Relaxed structures from a DFT study of these cases:
- an O vacancy with added F near the interface of Si4O5N2 on Si(001)
- an O vacancy near the interface of Si4O5N2 on Si(001)

They can include metastable forms and reference structures, such as a clean host or a free molecule. Learned potentials proposed many of the starting structures, and made any amorphous part.

A periodic cell (FH6N22O53Si154, net moment 1 μB), relaxed in r2SCAN:
236
Lattice="11.5491 0 0 0 11.5491 0 -0.5436 -0.5228 28.8671" pbc="T T T"
O 10.949 7.423 0.17
O 3.329 11.346 0.318
O 0.422 11.369 0.307
Si 10.329 11.443 0.501
Si 2.215 3.605 0.63
Si 9.34 3.916 0.629
O 5.18 6.067 0.591
Si 4.6 7.579 0.636
Si 4.972 11.294 0.624
Si 5.24 3.34 0.858
Si 9.502 7.508 1.017
Si 2.298 7.622 1.004
Si 1.874 11.376 1.12
Si 9.576 1.82 1.804
O 5.587 8.115 1.817
Si 5.493 5.294 2.049
Si 1.796 5.558 2.007
Si 9.56 9.625 1.979
Si 5.5 1.493 2.136
Si 1.847 1.862 2.207
Si 9.385 5.583 2.265
Si 5.551 9.698 2.286
Si 1.832 9.445 2.375
Si 7.597 1.74 3.261
Si 11.365 1.871 3.401
Si 7.394 5.646 3.44
Si 11.418 5.582 3.435
Si 7.622 9.678 3.401
Si 3.649 5.581 3.497
Si 11.352 9.47 3.513
Si 3.698 1.744 3.618
Si 3.7 9.576 3.734
Si 7.497 3.666 4.73
Si 7.494 7.637 4.722
Si 7.582 -0.045 4.823
Si 11.357 7.514 4.815
Si 11.366 11.459 4.776
Si 3.696 3.7 4.905
Si 11.379 3.711 4.851
Si 3.695 7.523 4.871
Si 3.637 -0.089 5.038
Si 9.406 7.532 6.138
Si 9.478 -0.109 6.188
Si 1.742 3.678 6.227
Si 5.638 3.67 6.208
Si 9.413 3.697 6.157
Si 1.731 7.533 6.184
Si 5.63 7.555 6.188
Si 1.664 11.43 6.243
Si 5.649 11.426 6.214
Si 5.635 5.617 7.548
Si 9.408 5.621 7.535
Si 1.694 9.469 7.527
Si 5.6 9.478 7.547
Si 9.433 9.473 7.507
Si 1.709 1.77 7.6
Si 5.611 1.76 7.586
Si 9.444 1.785 7.565
Si 1.73 5.62 7.567
Si 3.659 1.723 8.905
Si 7.522 1.736 8.934
Si 3.677 5.611 8.904
Si 7.52 5.606 8.942
Si 11.341 5.609 8.919
Si 3.628 9.473 8.86
Si 7.521 9.468 8.901
Si 11.343 9.463 8.897
Si 11.351 1.755 8.951
Si 3.649 3.644 10.234
Si 3.632 7.57 10.242
Si 7.5 3.653 10.268
Si 11.354 3.668 10.284
Si 7.509 7.555 10.271
Si 11.354 7.56 10.265
Si 3.629 11.349 10.271
Si 7.5 11.361 10.311
Si 11.352 11.358 10.304
Si 5.532 -0.207 11.643
Si 1.747 3.607 11.624
Si 5.555 3.638 11.594
Si 9.418 3.602 11.607
Si 1.721 7.518 11.65
Si 5.552 7.619 11.593
Si 9.44 7.566 11.62
Si 9.431 -0.2 11.673
Si 1.737 11.326 11.68
Si 5.479 5.638 12.808
Si 9.453 5.57 12.831
Si 1.727 5.533 12.944
Si 1.715 1.696 13.049
Si 5.509 1.714 12.981
Si 9.418 1.711 13.042
Si 1.764 9.412 13.086
Si 9.416 9.446 13.069
Si 5.576 9.475 13.097
Si 7.455 5.7 13.986
Si -0.235 5.365 14.234
Si 7.426 1.675 14.323
Si 3.655 5.609 14.298
Si -0.211 1.622 14.434
Si 3.638 1.741 14.429
Si -0.197 9.35 14.411
Si 3.678 9.397 14.525
Si 7.513 9.57 14.498
Si 7.286 3.793 15.245
Si -0.18 7.278 15.529
Si 7.425 7.46 15.524
Si 3.569 3.735 15.731
Si 3.7 -0.17 15.822
Si -0.29 3.525 15.814
Si -0.228 11.235 15.838
Si 3.672 7.403 15.868
Si 7.558 -0.036 16
Si 9.027 3.73 16.704
Si 9.365 6.908 16.651
Si 5.586 4.358 16.771
Si 5.712 6.702 16.932
Si 1.627 6.803 16.947
Si 1.714 0.07 17.045
H 1.696 1.57 17.077
Si 1.666 4.292 17.062
Si 5.548 -0.103 17.318
Si 9.568 -0.067 17.435
N 9.235 5.286 17.385
O 8.24 2.634 17.714
N 9.543 7.534 18.249
O 5.362 10.057 18.239
O 6.02 3.879 18.319
O 1.365 7.745 18.279
O 9.066 10.179 18.297
N 5.611 1.275 18.441
O 1.953 3.625 18.543
O 6.213 6.817 18.497
O 10.108 1.028 18.572
Si 6.866 2.518 18.591
Si 9.622 5.945 18.9
Si 9.075 8.826 19.184
Si 1.82 -0.158 19.379
O 11.087 5.479 19.434
N 3.536 -0.177 19.645
O 3.481 8.544 19.551
Si 4.419 9.876 19.577
Si 1.886 8.227 19.735
Si 4.51 1.252 19.814
N 1.01 1.401 19.939
Si 7.03 6.917 19.896
Si 10.833 1.225 20.043
Si 1.882 2.948 20.025
N 7.602 8.556 19.978
O 7.409 2.266 20.087
N 8.454 5.859 20.131
N 1.298 9.819 20.177
Si -0.358 10.149 20.165
O 10.215 8.895 20.379
N 3.45 2.46 20.581
O 1.433 6.953 20.702
O 7.53 -0.361 20.774
Si 0.422 5.633 20.799
O 10.576 -0.122 20.949
O 10.155 2.416 20.916
O 1.244 4.195 20.947
O 5.351 9.697 20.887
H 6.058 6.634 20.952
Si 6.963 9.697 21.069
Si 7.057 1.139 21.222
N 5.375 1.141 21.35
Si 9.023 5.605 21.739
N 10.757 5.86 22.029
Si 3.906 1.614 22.108
H 2.957 0.507 22.214
Si 9.284 2.608 22.291
O 8.679 4.108 22.261
O 8.014 1.598 22.446
O 8.105 6.661 22.563
O 7.363 9.25 22.583
F 0.829 11.098 22.905
Si 7.272 7.813 23.323
O 5.683 7.441 23.375
O 10.234 2.359 23.574
O 4.03 2.147 23.652
Si 11.009 6.2 23.709
H 1.289 4.735 23.778
O 10.893 7.797 24.048
N 0.902 5.494 24.325
O 3.282 8.144 24.318
H 7.135 4.426 24.367
Si 1.149 -0.385 24.453
O 9.698 5.6 24.471
O 2.681 0.056 24.622
Si 4.752 7.554 24.692
N 7.885 7.796 24.923
Si 3.739 1.217 24.99
O 0.193 0.754 25.064
Si 10.492 1.777 25.059
N 0.934 9.595 25.083
N 7.17 5.005 25.195
Si 8.442 6.141 25.339
Si 10.962 8.845 25.294
O 4.654 6.077 25.394
O 9.844 10.009 25.363
O 5.086 0.476 25.468
Si 2.247 8.593 25.504
O 9.207 0.992 25.646
N 5.422 8.673 25.816
O 10.816 3.016 26.025
Si 1.392 5.643 25.98
Si 7.102 8.883 26.036
N 7.323 10.601 26.038
O 3.114 2.118 26.164
Si 5.796 5.208 26.19
O 1.817 7.187 26.177
Si 8.949 11.058 26.238
O 2.551 4.618 26.461
O 3.006 9.456 26.627
Si 6.025 -0.005 26.71
O 10.903 8.033 26.693
N 5.173 3.746 26.842
N 0.061 5.383 27.045
N 8.926 6.228 26.961
Si 3.47 3.423 27.071
Si 4.492 9.162 27.162
O 6.59 1.343 27.419
Si -0.379 3.762 27.403
O 6.343 6.108 27.435
Si 10.507 6.638 27.433
O 7.498 8.443 27.556
O 9.286 11.009 27.825
N 5.139 10.594 27.883
Si 6.152 2.821 27.976
Si 7.677 6.862 27.963
O 0.79 2.913 28.126
O 4.385 7.943 28.205
O 7.521 3.527 28.474
O 10.011 3.761 28.501
H 1.252 7.358 28.512
N 3.237 3.064 28.765

A periodic cell (FH6N22O53Si154, charge +1), relaxed in r2SCAN:
236
Lattice="11.5491 0 0 0 11.5491 0 -0.5436 -0.5228 28.8671" pbc="T T T"
O 10.956 7.407 0.157
O 3.339 11.327 0.336
O 0.409 11.344 0.368
Si 10.322 11.441 0.536
Si 9.352 3.906 0.598
O 5.194 6.075 0.593
Si 4.611 7.586 0.635
Si 4.979 11.299 0.637
Si 2.221 3.623 0.68
Si 5.232 3.345 0.878
Si 9.517 7.508 1.017
Si 2.311 7.62 1.011
Si 1.881 11.371 1.135
Si 9.583 1.825 1.816
O 5.609 8.121 1.807
Si 1.818 5.57 2.042
Si 9.57 9.616 1.997
Si 5.506 1.495 2.149
Si 5.513 5.302 2.051
Si 1.862 1.857 2.225
Si 9.43 5.572 2.244
Si 5.571 9.699 2.292
Si 1.848 9.44 2.387
Si 7.607 1.737 3.269
Si 11.377 1.868 3.411
Si 7.431 5.632 3.425
Si 7.637 9.664 3.414
Si 3.679 5.584 3.514
Si 11.437 5.582 3.453
Si 11.368 9.461 3.525
Si 3.71 1.736 3.636
Si 3.719 9.566 3.741
Si 7.514 3.661 4.733
Si 7.516 7.619 4.723
Si 7.597 -0.053 4.827
Si 11.375 7.509 4.833
Si 11.381 11.452 4.784
Si 3.715 3.696 4.915
Si 11.396 3.706 4.862
Si 3.716 7.519 4.888
Si 3.654 11.448 5.048
Si 9.421 7.522 6.148
Si 1.76 3.671 6.238
Si 5.657 3.662 6.215
Si 9.428 3.689 6.163
Si 1.752 7.521 6.2
Si 5.655 7.54 6.196
Si 5.667 11.413 6.219
Si 9.492 11.43 6.192
Si 1.679 11.418 6.251
Si 9.424 5.61 7.543
Si 1.712 9.458 7.538
Si 9.448 9.464 7.511
Si 5.629 1.747 7.587
Si 1.728 1.759 7.606
Si 9.459 1.774 7.567
Si 1.75 5.607 7.585
Si 5.653 5.606 7.559
Si 5.621 9.465 7.551
Si 3.679 1.709 8.91
Si 7.537 1.72 8.934
Si 3.701 5.592 8.923
Si 11.354 5.594 8.929
Si 11.357 9.45 8.902
Si 3.65 9.458 8.867
Si 7.539 9.456 8.906
Si 11.366 1.741 8.951
Si 7.537 5.593 8.951
Si -0.184 3.648 10.289
Si 3.678 3.619 10.252
Si 7.515 3.634 10.267
Si -0.183 7.548 10.27
Si 7.524 7.545 10.277
Si 3.651 7.558 10.252
Si -0.183 11.346 10.305
Si 3.65 11.335 10.277
Si 7.516 11.347 10.314
Si 1.762 3.591 11.621
Si 5.59 3.606 11.615
Si 9.424 3.575 11.608
Si 5.573 7.603 11.604
Si 9.452 7.551 11.626
Si 1.733 7.505 11.65
Si 1.75 11.316 11.677
Si 5.554 11.324 11.651
Si 9.445 11.333 11.675
Si 9.458 5.545 12.821
Si 5.499 5.617 12.811
Si 1.735 5.517 12.938
Si 1.733 1.684 13.046
Si 5.558 1.676 13.014
Si 9.425 1.686 13.053
Si 1.777 9.403 13.08
Si 9.429 9.436 13.075
Si 5.591 9.464 13.108
Si 7.472 5.655 13.992
Si -0.235 5.34 14.216
Si 3.665 5.593 14.283
Si -0.201 1.633 14.426
Si 7.473 1.602 14.397
Si 3.66 1.74 14.416
Si -0.182 9.335 14.407
Si 3.685 9.391 14.522
Si 7.533 9.524 14.515
Si 7.284 3.747 15.253
Si -0.18 7.254 15.501
Si 7.436 7.42 15.53
Si 3.57 3.726 15.721
Si 3.726 -0.165 15.804
Si -0.294 3.523 15.823
Si 3.677 7.393 15.843
Si -0.185 11.241 15.816
Si 7.586 -0.158 16.12
Si 9.382 6.892 16.649
Si 9.015 3.707 16.715
Si 5.581 4.345 16.761
Si 5.698 6.688 16.914
Si 1.633 6.782 16.892
Si 1.746 0.184 17.003
H 1.709 1.679 16.967
Si 1.671 4.291 17.05
Si 5.521 -0.118 17.353
N 9.204 5.275 17.389
Si 9.71 -0.077 17.508
O 8.242 2.604 17.745
O 1.329 7.759 18.192
O 6.012 3.875 18.314
N 9.589 7.525 18.262
O 5.253 10.052 18.264
N 5.583 1.267 18.469
O 1.975 3.658 18.548
O 6.158 6.832 18.494
O 10.217 1.075 18.59
Si 6.846 2.514 18.598
O 9.813 10.175 18.731
Si 9.591 5.914 18.899
Si 1.795 -0.035 19.331
Si 9.145 8.702 19.317
O 11.041 5.434 19.442
Si 1.724 8.306 19.646
O 3.313 8.646 19.642
Si 4.333 9.908 19.616
N 3.472 -0.14 19.698
Si 4.483 1.278 19.845
Si 6.988 6.958 19.873
N 7.579 8.626 19.895
N 1.022 9.949 19.866
N 1.002 1.478 19.972
Si 1.898 3.027 20.042
Si 10.841 1.338 20.096
O 7.364 2.292 20.108
N 8.416 5.917 20.124
Si 10.941 10.117 20.2
N 3.446 2.502 20.61
O 10.178 8.774 20.623
O 7.501 -0.328 20.735
O 1.274 7.073 20.654
Si 0.369 5.676 20.8
O 10.576 -0.064 20.921
O 1.259 4.278 20.947
O 5.32 9.694 20.877
O 10.111 2.482 20.955
H 6.036 6.746 20.959
Si 6.931 9.732 21.043
Si 7.011 1.158 21.234
N 5.333 1.126 21.378
Si 8.977 5.65 21.743
N 10.711 5.864 22.03
Si 3.871 1.636 22.143
O 8.556 4.161 22.224
H 2.877 0.563 22.255
Si 9.191 2.682 22.311
O 7.97 1.613 22.453
O 8.085 6.73 22.541
O 7.36 9.285 22.54
Si 7.259 7.866 23.328
O 5.676 7.488 23.369
O 10.109 2.517 23.608
O 4.029 2.166 23.674
Si 10.988 6.216 23.712
H 1.144 4.636 23.82
O 10.914 7.816 24.037
N 0.881 5.488 24.301
O 3.281 8.156 24.295
H 7.094 4.48 24.354
O 9.66 5.63 24.45
O 0.097 0.693 24.582
O 2.644 0.117 24.7
Si 4.749 7.581 24.694
N 7.883 7.84 24.918
Si 3.749 1.252 25.028
Si 10.508 1.774 24.985
N 0.933 9.619 25.078
N 7.146 5.042 25.191
Si 1.195 -0.254 25.3
Si 8.419 6.174 25.34
Si 10.966 8.858 25.295
O 4.644 6.106 25.395
O 9.851 10.022 25.403
O 5.104 0.507 25.473
Si 2.239 8.588 25.475
O 9.268 1.01 25.685
N 5.421 8.703 25.815
O 11.043 2.917 25.977
Si 1.373 5.637 25.963
Si 7.1 8.918 26.047
O 1.798 7.182 26.135
N 7.332 10.635 26.05
O 3.131 2.156 26.197
Si 5.782 5.239 26.203
Si 8.962 -0.469 26.272
O 2.539 4.635 26.471
O 2.997 9.453 26.604
Si 6.032 0.024 26.726
O 10.899 8.015 26.676
F 1.097 0.117 26.837
N 5.167 3.782 26.866
N 0.035 5.359 27.016
N 8.908 6.246 26.956
Si 3.467 3.461 27.107
Si 4.484 9.183 27.162
O 6.595 1.375 27.43
Si -0.355 3.72 27.369
O 6.332 6.149 27.436
Si 10.498 6.625 27.42
O 7.499 8.469 27.562
N 5.129 10.616 27.882
O 9.282 11.02 27.858
Si 6.134 2.844 27.999
Si 7.672 6.886 27.971
O 0.779 2.941 28.199
O 4.373 7.964 28.203
O 9.928 3.658 28.336
O 7.47 3.572 28.541
H 1.259 7.333 28.516
N 3.23 3.094 28.794

A periodic cell (FH6N22O53Si154, net moment 1 μB), relaxed in r2SCAN:
236
Lattice="11.5491 0 0 0 11.5491 0 -0.5436 -0.5228 28.8671" pbc="T T T"
O 10.958 7.397 0.153
O 3.338 11.332 0.329
O 0.407 11.349 0.364
Si 10.319 11.442 0.529
Si 9.355 3.904 0.593
O 5.191 6.075 0.59
Si 4.61 7.587 0.631
Si 4.98 11.298 0.625
Si 2.223 3.622 0.668
Si 5.236 3.344 0.872
Si 9.517 7.508 1.008
Si 2.309 7.626 1.004
Si 1.88 11.377 1.128
Si 9.58 1.827 1.812
O 5.598 8.122 1.812
Si 5.51 5.303 2.048
Si 1.816 5.574 2.031
Si 9.568 9.617 1.988
Si 5.505 1.494 2.143
Si 1.859 1.862 2.218
Si 9.426 5.574 2.237
Si 5.567 9.703 2.286
Si 1.846 9.447 2.382
Si 7.604 1.744 3.265
Si 11.374 1.876 3.406
Si 7.428 5.64 3.42
Si 11.434 5.591 3.444
Si 7.634 9.673 3.406
Si 3.674 5.591 3.507
Si 11.365 9.472 3.519
Si 3.707 1.745 3.63
Si 3.716 9.579 3.736
Si 7.509 3.671 4.729
Si 7.511 7.629 4.716
Si 11.375 -0.086 4.781
Si 7.593 -0.045 4.823
Si 11.368 7.52 4.824
Si 3.709 3.706 4.91
Si 11.39 3.716 4.855
Si 3.711 7.53 4.88
Si 3.648 -0.089 5.045
Si 9.415 7.537 6.143
Si 9.486 -0.104 6.191
Si 1.753 3.685 6.232
Si 5.651 3.676 6.21
Si 9.422 3.703 6.159
Si 1.744 7.539 6.191
Si 5.649 7.556 6.189
Si 1.674 11.434 6.249
Si 5.661 11.428 6.217
Si 9.415 5.625 7.539
Si 1.704 9.474 7.534
Si 5.613 9.48 7.548
Si 9.44 9.479 7.511
Si 1.72 1.777 7.604
Si 5.622 1.764 7.585
Si 9.452 1.79 7.566
Si 1.74 5.626 7.574
Si 5.645 5.622 7.551
Si 3.671 1.732 8.908
Si 7.529 1.741 8.936
Si 3.689 5.617 8.909
Si 7.526 5.612 8.947
Si 11.347 5.616 8.922
Si 3.641 9.478 8.864
Si 7.529 9.474 8.907
Si 11.35 9.469 8.901
Si 11.359 1.763 8.951
Si 3.664 3.652 10.241
Si 3.641 7.576 10.247
Si -0.192 -0.182 10.305
Si 7.505 -0.18 10.315
Si -0.192 3.674 10.286
Si 7.503 3.658 10.269
Si -0.192 7.567 10.268
Si 7.512 7.562 10.276
Si 3.64 11.357 10.273
Si 1.754 3.62 11.619
Si 5.566 3.644 11.61
Si 9.417 3.608 11.606
Si 1.726 7.526 11.649
Si 5.559 7.625 11.604
Si 9.442 7.574 11.623
Si 1.743 -0.211 11.678
Si 5.539 -0.199 11.651
Si 9.435 -0.191 11.674
Si 5.492 5.647 12.825
Si 9.451 5.575 12.829
Si 1.727 5.542 12.944
Si 1.72 1.713 13.042
Si 5.519 1.717 12.998
Si 9.414 1.72 13.044
Si 1.768 9.422 13.079
Si 5.579 9.485 13.106
Si 9.416 9.457 13.071
Si 7.469 5.709 14.009
Si -0.241 5.371 14.227
Si 7.435 1.671 14.349
Si 3.654 5.618 14.299
Si -0.208 1.65 14.421
Si 3.634 1.755 14.431
Si -0.192 9.364 14.401
Si 3.674 9.409 14.527
Si 7.516 9.576 14.508
Si 7.282 3.795 15.258
Si -0.178 7.288 15.509
Si 7.448 7.476 15.548
Si 3.559 3.747 15.736
Si -0.224 -0.284 15.804
Si 3.682 -0.155 15.824
Si 11.245 3.54 15.819
Si 3.675 7.414 15.865
Si 7.558 -0.049 16.035
Si 9.012 3.745 16.728
Si 9.396 6.945 16.685
Si 5.575 4.374 16.77
Si 5.715 6.722 16.929
Si 1.624 6.806 16.923
Si 1.696 0.098 17.049
H 1.681 1.596 17.078
Si 1.651 4.293 17.068
Si 5.522 -0.096 17.321
Si 9.606 -0.071 17.436
N 9.224 5.311 17.389
O 8.238 2.648 17.758
O 1.322 7.773 18.226
O 5.302 10.058 18.222
O 5.996 3.888 18.317
N 9.633 7.543 18.291
O 9.319 10.158 18.334
N 5.583 1.277 18.453
O 1.918 3.608 18.548
O 6.199 6.854 18.497
O 10.175 0.998 18.577
Si 6.838 2.53 18.603
Si 9.627 5.947 18.907
Si 9.216 8.845 19.254
Si 1.779 -0.147 19.396
O 11.07 5.422 19.44
O 3.384 8.589 19.562
Si 4.376 9.877 19.569
N 3.493 -0.178 19.657
Si 1.78 8.283 19.684
Si 4.474 1.248 19.823
Si 7.053 6.988 19.871
N 7.658 8.617 19.922
N 0.982 1.386 19.977
Si 1.85 2.946 20.035
Si 10.811 1.186 20.081
O 7.342 2.297 20.115
N 8.441 5.896 20.118
N 1.128 9.88 20.074
O 10.229 8.84 20.538
N 3.415 2.453 20.592
O 1.349 7.007 20.668
O 7.505 -0.328 20.754
Si 0.399 5.638 20.796
O 5.354 9.671 20.841
O 10.096 2.377 20.924
H 6.087 6.755 20.945
O 10.573 -0.16 20.956
O 1.24 4.21 20.955
Si 6.968 9.713 21.023
Si -0.265 9.934 21.116
Si 7.001 1.149 21.233
N 5.321 1.112 21.364
Si 8.999 5.629 21.723
N 10.735 5.853 22.026
Si 3.855 1.602 22.118
O 8.607 4.134 22.204
H 2.873 0.517 22.252
Si 9.204 2.637 22.274
O 7.946 1.616 22.462
O 7.359 9.27 22.545
O 8.109 6.689 22.562
Si 7.272 7.843 23.308
O 5.688 7.457 23.367
O 10.12 2.48 23.584
O 4.01 2.143 23.654
Si 11.001 6.195 23.702
H 1.21 4.662 23.788
O 10.919 7.795 24.042
H 7.104 4.466 24.349
N 0.897 5.477 24.301
O 3.286 8.137 24.295
O 9.685 5.609 24.466
O 0.106 0.676 24.593
O 2.653 0.094 24.708
Si 4.759 7.565 24.685
N 7.89 7.824 24.909
Si 3.752 1.24 25.011
Si 10.51 1.76 24.967
N 0.939 9.601 25.087
N 7.158 5.027 25.189
Si 1.202 -0.272 25.305
Si 8.431 6.162 25.328
Si 10.971 8.842 25.291
O 4.651 6.094 25.396
O 9.857 10.007 25.403
O 5.111 0.504 25.462
Si 2.246 8.57 25.474
O 9.272 0.998 25.677
N 5.428 8.692 25.805
O 11.035 2.906 25.968
Si 1.38 5.625 25.959
Si 7.109 8.905 26.03
N 7.336 10.625 26.042
O 1.809 7.168 26.145
O 3.14 2.145 26.187
Si 5.793 5.228 26.197
Si 8.966 11.07 26.262
O 2.545 4.624 26.469
O 3.005 9.438 26.603
Si 6.037 0.016 26.713
O 10.905 8.006 26.678
F 1.109 0.098 26.843
N 5.173 3.772 26.86
N 0.04 5.349 27.011
N 8.913 6.236 26.951
Si 3.474 3.449 27.096
Si 4.495 9.174 27.152
O 6.599 1.364 27.427
Si -0.355 3.709 27.356
O 6.338 6.136 27.435
Si 10.502 6.614 27.414
O 7.502 8.461 27.55
N 5.133 10.611 27.872
O 9.281 11.016 27.852
Si 6.14 2.835 27.992
Si 7.677 6.88 27.959
O 0.784 2.932 28.185
O 4.388 7.96 28.202
O 9.938 3.651 28.337
O 7.477 3.563 28.531
H 1.254 7.345 28.512
N 3.235 3.087 28.786

A periodic cell (FH6N22O53Si154, charge +1), relaxed in r2SCAN:
236
Lattice="11.5491 0 0 0 11.5491 0 -0.5436 -0.5228 28.8671" pbc="T T T"
O 10.939 7.368 0.185
O 0.425 11.378 0.293
O 3.317 11.351 0.307
Si 10.331 11.449 0.519
Si 9.329 3.9 0.634
O 5.168 6.059 0.593
Si 4.588 7.57 0.645
Si 4.958 11.293 0.64
Si 2.206 3.597 0.664
Si 5.231 3.33 0.88
Si 9.493 7.495 1.034
Si 2.289 7.616 1.02
Si 1.868 11.377 1.131
Si 9.573 1.817 1.824
O 5.589 8.116 1.806
Si 1.791 5.556 2.027
Si 9.562 9.621 1.982
Si 5.488 5.292 2.057
Si 5.496 1.485 2.155
Si 1.843 1.855 2.232
Si 9.386 5.569 2.272
Si 5.547 9.695 2.292
Si 1.828 9.446 2.384
Si 7.594 1.738 3.277
Si 11.362 1.874 3.421
Si 7.393 5.641 3.444
Si 11.414 5.584 3.45
Si 7.621 9.68 3.404
Si 3.649 5.582 3.509
Si 11.35 9.475 3.525
Si 3.696 1.744 3.638
Si 3.698 9.578 3.741
Si 7.495 3.668 4.741
Si 7.495 7.638 4.723
Si 11.364 -0.087 4.791
Si 7.582 -0.047 4.833
Si 11.356 7.519 4.826
Si 3.696 3.704 4.919
Si 11.377 3.717 4.867
Si 3.694 7.528 4.88
Si 3.638 -0.09 5.051
Si 9.404 7.541 6.145
Si 9.476 -0.102 6.2
Si 1.742 3.688 6.241
Si 5.638 3.678 6.218
Si 9.41 3.706 6.168
Si 1.732 7.542 6.194
Si 5.632 7.564 6.192
Si 5.65 11.432 6.224
Si 1.665 -0.112 6.257
Si 9.407 5.632 7.543
Si 1.697 9.477 7.539
Si 9.434 9.482 7.516
Si 1.712 1.781 7.611
Si 5.613 1.768 7.593
Si 9.444 1.795 7.573
Si 1.733 5.631 7.579
Si 5.637 5.629 7.553
Si 5.602 9.486 7.555
Si 3.664 1.741 8.916
Si 7.521 1.75 8.94
Si 3.684 5.626 8.912
Si 7.519 5.622 8.949
Si 11.341 5.625 8.925
Si 3.633 9.487 8.87
Si 7.522 9.482 8.909
Si 11.344 9.477 8.905
Si 11.352 1.771 8.957
Si 3.661 3.664 10.246
Si 3.639 7.585 10.25
Si 3.636 -0.182 10.278
Si 7.502 -0.171 10.316
Si 11.354 -0.173 10.309
Si -0.195 3.685 10.29
Si 7.5 3.669 10.27
Si -0.194 7.576 10.271
Si 7.51 7.572 10.278
Si 1.752 3.635 11.623
Si 9.414 3.622 11.608
Si 5.567 3.661 11.612
Si 1.726 7.538 11.65
Si 5.558 7.639 11.605
Si 9.439 7.586 11.624
Si 1.74 -0.196 11.681
Si 5.538 -0.184 11.653
Si 9.432 -0.177 11.676
Si 9.45 5.589 12.832
Si 5.497 5.664 12.829
Si 1.728 5.557 12.948
Si 1.72 1.729 13.045
Si 5.524 1.734 12.998
Si 9.414 1.735 13.044
Si 1.773 9.436 13.076
Si 5.582 9.499 13.104
Si 9.417 9.47 13.069
Si 7.472 5.729 14.017
Si -0.241 5.391 14.229
Si 3.66 5.637 14.298
Si -0.209 1.671 14.421
Si 7.439 1.693 14.352
Si 3.641 1.777 14.427
Si -0.187 9.378 14.392
Si 3.68 9.426 14.524
Si 7.52 9.59 14.507
Si 7.287 3.816 15.267
Si -0.173 7.311 15.508
Si 7.457 7.498 15.559
Si 3.569 3.767 15.734
Si -0.217 -0.273 15.793
Si 3.7 -0.134 15.814
Si 11.249 3.563 15.821
Si 3.686 7.435 15.863
Si 7.566 -0.035 16.031
Si 9.022 3.778 16.731
Si 9.409 6.981 16.698
Si 5.58 4.395 16.78
Si 5.722 6.742 16.936
Si 1.635 6.829 16.91
Si 1.709 0.14 17.019
H 1.69 1.638 17.049
Si 1.661 4.324 17.054
Si 5.537 -0.075 17.318
Si 9.617 -0.055 17.42
N 9.234 5.344 17.398
O 8.252 2.684 17.768
O 1.33 7.79 18.222
O 5.315 10.085 18.232
O 6.001 3.911 18.332
N 9.651 7.575 18.316
O 9.347 10.205 18.378
O 10.2 1.057 18.524
N 5.603 1.299 18.456
O 1.94 3.663 18.547
O 6.206 6.878 18.508
Si 6.854 2.558 18.606
Si 9.637 5.97 18.915
Si 9.222 8.875 19.273
Si 1.799 -0.094 19.353
O 11.08 5.446 19.453
O 3.382 8.628 19.572
Si 4.384 9.908 19.573
N 3.504 -0.143 19.663
Si 1.781 8.319 19.669
Si 4.494 1.278 19.815
Si 7.061 7.001 19.878
N 7.67 8.63 19.944
Si 10.827 1.266 20.017
N 1.002 1.44 19.955
Si 1.875 2.999 20.026
N 1.129 9.93 20.033
O 7.36 2.31 20.119
N 8.453 5.908 20.132
N 3.438 2.494 20.589
O 10.229 8.903 20.582
O 1.338 7.063 20.678
O 7.513 -0.321 20.78
Si 0.412 5.676 20.8
O 10.567 -0.076 20.894
O 10.117 2.44 20.891
O 5.353 9.693 20.852
O 1.272 4.258 20.963
H 6.101 6.768 20.958
Si 6.967 9.722 21.04
Si -0.271 10.042 20.994
Si 7.018 1.164 21.235
N 5.335 1.139 21.37
Si 9.012 5.637 21.731
N 10.749 5.87 22.04
Si 3.871 1.644 22.1
H 2.869 0.573 22.233
O 8.646 4.141 22.242
Si 9.237 2.643 22.254
O 7.98 1.627 22.457
F 0.129 9.905 22.532
O 8.115 6.683 22.583
O 7.346 9.265 22.565
Si 7.266 7.834 23.317
O 5.68 7.443 23.38
O 10.191 2.405 23.547
O 4.01 2.155 23.658
H 1.389 4.828 23.723
Si 10.997 6.166 23.722
O 10.905 7.764 24.097
H 7.098 4.458 24.343
N 0.889 5.459 24.334
O 3.266 8.104 24.329
O 9.686 5.579 24.487
O 2.683 0.054 24.627
Si 4.756 7.535 24.698
O 0.131 0.708 24.829
Si 1.209 -0.412 24.859
N 7.884 7.806 24.922
Si 3.776 1.247 25
Si 10.438 1.794 25.003
N 7.152 5.002 25.194
N 0.927 9.55 25.153
Si 8.424 6.138 25.34
Si 10.912 8.797 25.337
O 4.641 6.062 25.399
O 9.857 10.008 25.401
O 5.092 0.463 25.46
Si 2.266 8.511 25.543
O 9.209 0.973 25.625
N 5.409 8.668 25.818
O 10.905 2.932 26.013
Si 1.373 5.591 25.988
Si 7.091 8.872 26.044
N 7.316 10.593 26.047
O 3.101 2.081 26.188
Si 5.784 5.192 26.201
O 1.814 7.133 26.216
Si 8.933 11.054 26.26
O 2.535 4.573 26.459
O 3 9.444 26.623
Si 6.022 -0.013 26.725
O 10.899 8.007 26.736
N 5.158 3.726 26.845
N 0.033 5.339 27.034
N 8.906 6.223 26.962
Si 3.461 3.403 27.101
Si 4.494 9.153 27.177
O 6.584 1.34 27.416
Si -0.379 3.713 27.405
O 6.329 6.097 27.439
Si 10.488 6.595 27.453
O 7.479 8.433 27.563
O 9.284 11.037 27.836
N 5.124 10.592 27.884
Si 6.136 2.81 27.997
Si 7.662 6.851 27.978
O 0.784 2.888 28.154
O 4.362 7.926 28.198
O 9.966 3.696 28.441
O 7.494 3.527 28.497
H 1.234 7.343 28.529
N 3.225 3.05 28.783
